First-principles data

- tetragonal Fe20Be20AlSi19 [P4]: DFT (r2SCAN) bulk modulus 214 GPa
- triclinic Gd3CuO6 [P-1]: r2SCAN+U bulk modulus 137 GPa